We ran DFT-r2SCAN on CaIr2Zn3 (space group P6/mmm) and found that its nearest-neighbour Ir–Zn distance is 2.53 angstrom and its nearest-neighbour Ca–Ir distance is 2.91 angstrom. When FeRh₄Al₃ (space group P4/mmm, tetragonal) is calculated with DFT-r2SCAN, the bulk modulus is 216 GPa.